When a perovskite SrTiO3/SrZrO3 (001) superlattice (2 and 2 cation planes in turn, stress-free, space group Pmc21) is calculated with r2SCAN+rVV10 (remark: not checked against measurements), the average distance from Sr to its bonded neighbors is 2.702 Å, the minimum Sr bond distance d_min is 2.511 Å, the CN_eff(Sr) is 9.3, the maximum displacement d_max of Sr from its ideal site is 0.26 Å, the average distance from Ti to its bonded neighbors is 1.933 Å and the minimum Ti bond distance d_min is 1.858 Å.
When the 8-formula-unit perovskite SrZrO3 cell containing 2 Na in place of Sr and 1 vacant O site (most stable configuration found, stress-free, Pm symmetry) is calculated with r2SCAN+rVV10 (remark: not checked against measurements), the average distance from Sr to its bonded neighbors is 2.660 Å, the minimum Sr bond distance d_min is 2.441 Å, the CN_eff(Sr) is 7.8, the maximum displacement d_max of Sr from its ideal site is 0.27 Å, the average distance from Na to its bonded neighbors is 2.501 Å and the minimum Na bond distance d_min is 2.392 Å.
When Sr4Ti3O10:La,Sc (RP structure, 1 La_Sr and 1 Sc_Ti per 2 f.u.) (lowest-energy configuration found, zero stress, space group P1) is calculated with r2SCAN+rVV10 (remark: not checked against measurements; the Ruddlesden-Popper cell can't hold tilts that may lower it), the average distance from Sr to its bonded neighbors is 2.690 Å, the minimum Sr bond distance d_min is 2.456 Å, the CN_eff(Sr) is 9.5, the maximum displacement d_max of Sr from its ideal site is 0.06 Å, the average distance from La to its bonded neighbors is 2.649 Å and the minimum La bond distance d_min is 2.398 Å.